DFT results

| Crystal | Functional | Remark | E_form [eV] |
|---|---|---|---|
| fourfold-coordinated vacancy adjacent to one Al dopant in polar HfO₂ at Δμ(O) = −3 eV | r²SCAN (Freysoldt) | Fermi level 2 eV below the conduction edge | 3.84 |